DFT (r2SCAN) gives Ag2CdGeO4 in Pc, no. 7 a calculated E_g of 0.3 eV.
DFT (r2SCAN) gives bismuth oxide fluoride (BiOF) in P4122, no. 91 a calculated E_g of 3.4 eV. As measured, BiOF (P4/nmm) has a band gap of 3.4 eV.